First-principles data

Formula & Space group & Case & Method & Remark & Result \\
\hline
a-SiN:H with 20 at.% H (Si₄₄N₆₂H₂₆ model) & - & reaction Si-N + H2 → Si-H + H-N of one molecule with one Si-N bond, at one 1.71 Å bond picked as typical, with the attacked Si bonded to 4 N, and the leaving N to 3 Si at angles of 117° and 126° to the bond & PBE0-D3(BJ) on r2SCAN+rVV10 geometries & the same calculation in r2SCAN+rVV10 missed its lab check on reaction energies; the glass is a bond-switching model; the attacked bond doesn't fully break & reaction energy relative to the gas-phase molecule and the pristine glass (negative = exothermic) 1.80 eV \\
rock-salt ZrN & Fm-3m & S on N's site & RPBE & not checked against measurements & triply degenerate eigenvalue of the elastic dipole tensor (> 0 for dilatation of the crystal) 17.3 eV \\
H-terminated Ge(100)-(2×1) (one H per dimer atom) & - & etch step (*Ge)2(*GeH)GeF + H2O(g) → (*Ge)(*GeH)GeF(OH) + *GeH (H2O breaking the Ge-Ge back bond), 1.28 nm² cell & HSE06-D3(BJ)//r2SCAN+rVV10 & r2SCAN+rVV10 missed its lab check on barriers & activation energy from the adsorbed state 1.76 eV; ΔE‡ measured from the separated reactants 1.35 eV; back-reaction barrier 0.87 eV \\
cubic Al1 Sb1 & F4̄3m & Taᵢ, with the pure elements as reservoirs & rev-vdW-DF2 with HSE06 band edges & a lower state may be missing; not checked against measurements & midgap formation energy 3.51 eV; most stable charge state with the Fermi level at midgap 1 e \\
amorphous WO₃, OH coverage 4.1 nm⁻² (native WOx model) & - & reaction O-H* + Ru(EtCp)2 → O-Ru(EtCp)* + EtCpH (Ru(EtCp)2 = bis(ethylcyclopentadienyl)ruthenium) at a full inhibitor layer of (dimethylamino)trimethylsilane (bound by SiMe3(NMe2) + H* → SiC3H9* + C2H7N; 2.7 per nm²), 1.46 nm² cell & HSE06-D3(BJ)//r2SCAN+rVV10 & not checked against measurements; a higher saddle may lie on the way; an unconfirmed saddle; one patch of a glass that a learned potential made & transition-state energy referenced to the reactants at infinite separation 3.20 eV; activation barrier from the adsorbed state 3.94 eV; shift of the transition-state energy by the inhibitor, inhibited less uninhibited surface, each at its best site 3.33 eV \\
gas-phase dissociation Mg(OH)(OMe)⁺ → Mg(OMe) + OH⁺ & - & - & ωB97M-V//ωB97X-D3(BJ) & not checked against measurements & D(0 K) 8.44 eV \\
intermediate in the aqueous cleavage of the Si-N bond of Si(OH)2-NH in the ring Si(OH)2NH(SiH2NH) (a cluster model of silicon nitride) by OH⁻ & - & 3 further explicit waters, etchant at 1 mol/L, associative path; at this point: adduct & ωB97M-V/SMD//B3LYP-D4 & - & Wiberg bond order between the central Si and the leaving N 0.51; IAO net charge q(Si) of the central atom 1.77 e; IAO charge on the leaving N -1.18 e \\
gas-phase electron-impact dissociative ionization e + CF₃OH → CF₃⁺ + OH + 2e & - & parent molecule: trifluoromethanol & ωB97M-V//ωB97X-D3(BJ) & - & thermodynamic energy threshold E_thr at 0 K 13.82 eV \\
4H-SiC & P6₃mc & Oᵢ-Cᵢ, 4H polytype, charge +1, Cs symmetry, local vibrational mode: the 4th highest of 4, in a phonon gap & r2SCAN & - & mode kinetic energy fraction on the defect O 0.29; fractional contribution to the mode kinetic energy from a Si neighbour 1.72 Å away from the C of the defect 0.21; fractional contribution to the mode kinetic energy from a C neighbour 1.47 Å away from the O of the defect 0.06; fractional contribution to the mode kinetic energy from a Si neighbour 1.66 Å away from the O of the defect 0.06; inclination to the c axis of the motion of the oxygen atom in the defect 75 deg \\
the aqueous cleavage of the Si-Si bond of SiH2(OH)-Si(SiH3)(GeH3)2 (a cluster model of SiGe) by water & - & 3 further explicit waters, in pure water, an alternative to the lowest path found, associative path & ωB97M-V/C-PCM//B3LYP-D4 & this method missed its lab check & Gibbs energy of activation at 25 °C taken as the largest increase from the reactants or any preceding minimum 98.6 kJ mol⁻¹ \\
In-Ga-O in the amorphous phase (In:Ga at. ratio 3:1) & - & In atom (with a share of the trapped electrons; neighbours O at 2.10, 2.13, 2.21 and 2.21 Å; nearest metal In at 3.11 Å; 4.67 Å from the defect) at interstitial H (charge -1; as a hydroxyl; nearest metals In at 2.5 Å, In at 2.5 Å, In at 2.8 Å, In at 3.0 Å and In at 3.1 Å) & r2SCAN & a learned potential made the glass; it may ionize in a larger cell; metals trap two of the electrons, and in HSE06 such forms are almost never as stable as charge +1; includes a lasting rearrangement of the glass & sphere-projected s population difference for the same atom (defective minus defect-free) 0.06 \\
wurtzite AlN alloyed with In at 33.3% of the cation sites & - & stress-free, one quasi-random Al32In16N48 cell, lowest unconstrained path found for polarization reversal in 48 formula units & HSE06 on r2SCAN+rVV10 geometries & - & calculated band gap Eg (at the transition state) 2.78 eV \\